| compound | symmetry | system | functional | density of states within about 0.2 eV of the Fermi level [states/eV per atom] |
|---|---|---|---|---|
| C3TaVW | P3m1 | (11-20) face, thickness t = 7.6 Å | r²SCAN | 0.424 |
| AlB2CoMn | Amm2 | - | HSE06 | 0.273 |
| Nb5PtRu6 | Immm | (0 0 1) face, thickness t = 19.0 Å | r2SCAN+SOC | 0.628 |
| Se3YZr | P2_1/m | - | HSE06 | 0.497 |